First-principles data

Formula & Symmetry & System & Functional & Result \\
\hline
Ti3Ru2Al3 & Pmm2 & +1.6% uniaxial strain along [100], other dimensions held & r2SCAN & magnetic moment 0.22 Bohr magnetons per atom \\
GeSiN$_2$O & Cc, no. 9 & biaxially strained by +1.5% in the (010) plane & PET-OMAD-S (machine-learned potential) & mean atomic volume 13.2 Å³/atom \\